Simulation summary

hydroxylated monoclinic HfO2(-111), with 2.3 terminal OH and 2.3 bridging OH per nm², ordered monolayer of the silanetriol C4H12O3Si (O-H* + R-Si(OH)3 → O-Si(OH)2R* + H2O, R = butyl), 4.58 molecules per nm², 2 per cell / r2SCAN+rVV10 on rev-vdW-DF2 geometries (remark: not checked against measurements; the silanes aren't cross-linked) / monolayer formation energy per molecule from the uncoated substrate and the vapor (negative values favorable) -1.48 eV
a single Mo adatom on two layers of pseudomorphic W on Ru(0001) / transition-state theory on r2SCAN+rVV10 (remark: not checked against measurements; the search for paths was incomplete; probably depends on the cell's size; the added element's arrangement is assumed; the prefactor is assumed, and may be tenfold off) / per-path rate constant for hopping in the direction with the second-lowest barrier at 25 °C 1.8e+08 s⁻¹ / per-path rate constant for hopping in the direction with the second-lowest barrier at 100 °C 1.9e+09 s⁻¹ / per-path rate constant for hopping in the direction with the second-lowest barrier at 250 °C 2.9e+10 s⁻¹ / per-path rate constant for hopping in the direction with the second-lowest barrier at 400 °C 1.4e+11 s⁻¹
unmodified rhodium (111), ordered monolayer of the phosphonic acid C11H23O3P (R-PO(OH)2 → RPO3H* + ½ H2, R = undec-10-enyl), 4.6 molecules per nm², 2 per cell / optB88-vdW on rev-vdW-DF2 geometries (remark: not checked against measurements; noisy by about 0.05 eV) / work function Φ of the uncoated substrate 5.47 eV
theta-Al2O3, Al-site Mg complexed with Al-site Mg, in its lowest form at each charge / r²SCAN (remark: not checked against measurements) / relaxation volume at charge +1, Fermi level at the top of the valence band 11.2 Å3 / relaxation volume in charge state +1 with the Fermi level at the conduction band minimum 18.4 Å3
interstitial O near the interface of orthorhombic HfO2(100) on amorphous SiO2, 4.8 Å into the amorphous SiO2 from interface 1, bonded to 2 Si at charge 0, bonded to 2 Si at charge -2 / HISS (remark: one site in one model; shallow levels aren't counted; the defect moves or rebonds away from this site; its depth differs with its charge) / favored charge state at E_F = E_V of orthorhombic HfO2 0.00 e / preferred charge state with E_F at the bottom of the conduction band of orthorhombic HfO2 -2 e
reaction Mo((CH3)3CN)2(N(CH3)2)2* → Mo((CH3)3CN)(N(CH3)2)2* + (CH3)3CN* on Si-terminated tetragonal MoSi2(112) precovered with 3.6 I per nm², 1.65 nm² cell / rev-vdW-DF2 (remark: the surface itself rearranges) / Mo-N bond length in the transition state (breaking bond) 3.06 Å / TS imaginary mode frequency with a frozen slab (absolute value) 178 1/cm / net adsorbate charge at the transition state from Bader analysis -1.02 e / zero-point energy correction to the forward activation energy -0.07 eV
bare β-Si3N4 (0001) surface, C atom (bonded to 3 H and N; one of 6 alike) of intact adsorbed SiH(NMe2)3, coverage 0.67 per nm² / r2SCAN+rVV10 (remark: the surface is metastable, as it has a lower form; at best metastable, as a reacted form is lower) / length of the C–H bond 1.09 Å / length of the C–N bond 1.49 Å / perpendicular height above the outermost heavy atom of the adsorbate-free substrate 2.1 Å
loss of one H atom from adsorbed Pt(C2H5)F5 to the Pt(111) surface, leaving Pt(C2H4)F5* and H* / harmonic transition-state theory on r2SCAN+rVV10//rev-vdW-DF2 (remark: the same calculation in rev-vdW-DF2 missed its lab check on barriers; further bonds break past the saddle) / log₁₀ of the forward rate constant k_f (s⁻¹) at 200 °C 3.9 / log₁₀ of the forward rate constant k_f (s⁻¹) at 300 °C 5.3 / log₁₀ of the forward rate constant k_f (s⁻¹) at 400 °C 6.4 / common logarithm of the rate constant of the back reaction in s⁻¹ per site, at 300 °C and unit coverages 7.2
reaction AlH3(N(CH3)3)* → AlH3* + N(CH3)3* on Al/Ni-terminated NiAl(110) precovered with 1.2 iPr-amd per nm², 1.64 nm² cell, iPr-amd: N,N'-diisopropylacetamidinate / optB88-vdW//rev-vdW-DF2 (remark: the same calculation in rev-vdW-DF2 missed its lab check on clean surfaces' barriers; only an estimate, as no saddle converged) / activation energy from the adsorbed reactant 0.84 eV / TS energy vs. gas-phase reactant -0.84 eV
IrAl (Pm-3m), Ar migration by the interstitial mechanism, at the highest saddle for diffusion in three dimensions, Ar next to 4 Al and 2 Ir / r²SCAN (remark: the real crystal is probably full of vacancies, unlike this ideal one) / ħω of Ar (softer of two modes perpendicular to the path, fixed host) 41 meV / upper local-mode energy ħω_⊥ of argon transverse to the path (frozen host) 58 meV
clean TiN(100), C atom (in C12H29N3Ta; bonded to N and 3 C) of the adsorbed product of the step Ta(NtBu)(NEt2)3 → Ta(NtBu)(NEt2)2* + NEt2*, coverage 0.86 per nm² / r2SCAN on r2SCAN+rVV10 geometries (remark: the product may have lower forms) / net Bader charge of the carbon atom in the ground state 0.45 e
In-Ga-Zn oxide (amorphous, 1:1:4 metal atomic ratio), In atom (bonded to 5 O; 3.56 Å from the defect) at an O vacancy (charge 0; the missing O was bonded to 4 Zn; nearest metals Zn at 1.6 Å, Zn at 1.9 Å, Zn at 1.9 Å, Zn at 3.0 Å and In at 3.6 Å) / r²SCAN (remark: such values missed their lab check, which had only other elements; a learned potential made the glass) / QCC C_Q for In-115 176 MHz / electric-field-gradient (EFG) asymmetry η 0.62
MgO, Mg-site B complexed with Mg-site B, charge +2 / r²SCAN (remark: such values missed their lab check, which had only other elements; the frozen core may make Mg's shifts 10 to 20% too large) / initial-state chemical shift of the Mg 2p binding energy with respect to the defect-free host, averaged over 2 atoms located 2.5 Å from the center of the defect 0.95 eV / initial-state chemical shift of the Mg 2p binding energy with respect to the defect-free host, averaged over 2 atoms located 2.6 Å from the center of the defect 0.84 eV / initial-state chemical shift of the Mg 2p binding energy with respect to the defect-free host, averaged over 2 atoms located 3.5 Å from the center of the defect 0.79 eV / initial-state chemical shift of the Mg 2p binding energy with respect to the defect-free host, averaged over 2 atoms located 4.1 Å from the center of the defect 0.95 eV
monoclinic ZrO2 (P21/c), interstitial Pt atom, in the lowest form on its migration path / HSE06 (remark: a rival form or path lies close; not checked against measurements) / relaxation volume at charge +2, Fermi level at the top of the valence band 12.4 Å3 / relaxation volume in charge state +2 with the Fermi level at the conduction band minimum 11.3 Å3
gaseous ScH(NMe2)2, name: bis(dimethylamido)hydridoscandium / binary-encounter-Bethe (BEB) theory on G0W0 levels//ωB97X-D3(BJ) (remark: not checked against measurements) / Maxwellian EII rate coefficient at kT_e = 2 eV 1e-15 m³/s / Maxwellian EII rate coefficient at kT_e = 3 eV 6.6e-15 m³/s / Maxwellian EII rate coefficient at kT_e = 5 eV 3.6e-14 m³/s / Maxwellian EII rate coefficient at kT_e = 10 eV 1.7e-13 m³/s
Pd2Si (P-62m), Ir on Pd's site, the lowest of the inequivalent sites / r²SCAN / q_Bader(Ir) -1.48 e / magnetic moment on the Ir atom 0 μ_B / trace of the relaxation volume tensor 0.1 Å3 / closest Ir-Si contact 2.35 Å / closest Ir-Pd contact 2.88 Å
layered hexagonal phase of AlN containing lithium at 8.33% and vanadium at 8.33% of the cation sites, constrained to stay flat, stress-free, one quasi-random Al40Li4V4N48 cell / r2SCAN+rVV10 / Q_Bader(Al), mean 2.52 e / Q_Bader(Li), mean 0.87 e / Q_Bader(V), mean 2.02 e / Q_Bader(N), mean -2.34 e
clean GaAs(110), Al atom (bonded to O and 2 C, and to As of the surface) of intact adsorbed AlMe2(OiPr), coverage 0.74 per nm² / HSE06 ΔSCF on r2SCAN+rVV10 geometries (remark: its lab check passed, but had no case like this; its calibration, in a metal, may not carry over) / Al 2p3/2 core-level binding energy (CLBE, from the surface's pre-adsorption vacuum level, aligned to one measured peak) 78.02 eV
bilayer of a-Al2O3 on top of a-InGa3Zn2O8, O atom (bonded to 1 Al at 1.76 Å, 1 Zn at 2.00 Å and 1 In at 2.11 Å; 2.4 Å from the defect's centre; 1.8 Å into the amorphous InGa3Zn2O8 from the interface) at N on O's site with added H (charge +4; spin moment 2 μB; 0.4 Å into the amorphous InGa3Zn2O8 from the interface) in a stack / PBEsol ΔSCF on HSE06 geometries (remark: atoms' shifts narrowly missed their lab check; one small model of the interface; the mean of any spin-split line; includes a wider rearrangement of the stack; an unsure alignment) / E_B(O 1s, with defect) − E_B(O 1s, same atom without defect) 0.66 eV
the aqueous cleavage of the Ge-Ge bond of GeH2(GeH3)-GeH3 (a cluster model of germanium) by HF2⁻, 2 further explicit waters, etchant at 1 mol/L, direct path with no adduct / ωB97M-V/SMD//B3LYP-D4 (remark: this method missed its lab check) / electronic energy of the entrance-channel complex relative to the separated-reactant asymptote -19.8 kJ mol⁻¹ / electronic energy of the transition state relative to the separated reactants (2 Ge-F bonds form, Ge-Ge breaks and H transfer) 103.4 kJ/mol / E_elec(PC) rel. to isolated reactants -11.6 kJ mol⁻¹
cleavage of the Si–O bond in the Al silicate model cluster Si(OH)3-OAl(OH)2(H2O) by aqueous HF in the presence of H3O⁺, 3 further explicit waters, etchant at 1 mol/L, its parts already together, associative path / LC-ωPBE-D3(BJ)/SMD//B3LYP-D4 (remark: this method missed its lab check; the metal has fewer neighbors than in many solids, so may react far more easily than its film; the metal may hold too few waters; forms with a further bridge, which can be much lower, were left out) / log₁₀(k_TST/s⁻¹) per bond (25 °C, [preassociated etchant] = 1 M) 3.2
ZnF2(110), ligand transfer F* + SiBr4 → Br* + SiFBr3, which hands Br to a top Zn atom (originally bonded to 5 F), 1.65 nm² cell / transition-state theory on RPBE//r2SCAN+rVV10 (remark: r2SCAN+rVV10 missed its lab check on barriers) / log10 of the rate of passing over the activation barrier in s⁻¹ per available site, gas reactant at 1 Torr, 150 °C -13.0 / log10 of the rate of passing over the activation barrier in s⁻¹ per available site, gas reactant at 1 Torr, 250 °C -10.5 / log10 of the rate of passing over the activation barrier in s⁻¹ per available site, gas reactant at 1 Torr, 350 °C -8.7
A-type La2O3, La-site Sc, net spin 0 μB at charge 0 and 1 μB at charge -1 / HISS / mass-weighted atomic displacement between the relaxed 0 and -1 charge states 2.77 amu^½ Å / max. atomic displacement, 0/-1 0.12 Å
reaction Al(N(CH3)2)2* → Al(N(CH3)2)* + N(CH3)2* on Al/Cu-terminated θ-CuAl2(101) / r2SCAN+rVV10//rev-vdW-DF2 (remark: this method puts whole depositions too far uphill) / ΔE_rxn (species adsorbed separately) -0.28 eV